First-principles data

ordered In0.8Ga0.2P [#44] by DFT (r2SCAN) -> mean atomic volume 24.6 Å³/atom